First-principles data

HSE06 on r²SCAN geometries run on amorphous InGaZnO4, O atom (bonded to 1 In, 1 Ga and 2 Zn; 3.22 Å from the defect) at an O vacancy holding one H (charge +1; as H on metal; the missing O was bonded to 1 In, 1 Ga and 1 Zn; nearest metals Ga at 1.7 Å, Zn at 2.1 Å, In at 2.3 Å, Zn at 2.8 Å and Zn at 3.0 Å) (remark: such values missed their lab check; a learned potential made the glass) finished: ¹⁷O NMR quadrupolar coupling parameter C_Q = 1.77 MHz